First-principles data

Formula  Symmetry  Case  Method  Remark  ¹⁴N nuclear quadrupole coupling constant [MHz]  Local spin population from Voronoi analysis [electrons]
wurtzite GaN  P63mc  Ca on Ga's site next to F on N's site, charge 0, spin 1/2, about C1 symmetry, nucleus: N with 4 Ga at 1.93 to 1.96 Å, 1.96 Å from the atom with the most spin, the lower in isotropic coupling's size of 2 such  r2SCAN on HSE06 geometries  this charge is never the stable one  0.15  0.087
wurtzite AlN  -  (Ge_{Al}–Ca_{Al}) defect complex, charge +1, spin 1/2, about C1 symmetry, nucleus: N with 4 Al at 1.86 to 1.91 Å, 2.78 Å from the atom with the most spin  r2SCAN on HSE06 geometries  -  -0.11  0.060
c-BN  -  (V_{B}–Si_{B}) defect complex, charge +1, spin 3/2, about Cs symmetry, nucleus: N with 3 B at 1.52 to 1.53 Å, 2.85 Å from the atom with the most spin, mean of 2 alike  r2SCAN on HSE06 geometries  -  2.62  0.664